Simulation summary

CrK₂RbF₈ [P2/m, monoclinic]; r2SCAN+U; effective density of states for holes at room temperature 1.8e+21 cm⁻³; energy separation to the next valence band of the same spin 0.00 eV; absolute energy difference between the majority- and minority-spin VBMs 1.28 eV
SnCrIn₂Br₆ [P1̄, triclinic]; r2SCAN+U+rVV10; effective density of states for holes at room temperature 2.2e+20 cm⁻³; energy separation to the next valence band of the same spin 0.05 eV; absolute energy difference between the majority- and minority-spin VBMs 0.32 eV
Hg₃KRb₂F₁₂ [P1̄, triclinic]; DFT (r2SCAN); effective density of states for holes at room temperature 7.3e+20 cm⁻³; energy separation to the next valence band of the same spin 0.51 eV; absolute energy difference between the majority- and minority-spin VBMs 0.26 eV